We ran r²SCAN on HfTi2VO8 (P2, no. 3) (remark: doubtful: it includes the strain energy of another functional's geometry) and found that its excess enthalpy over a mechanical mixture of C222 Ti3VO8 and C222 Hf3VO8 is 8.013 meV/atom.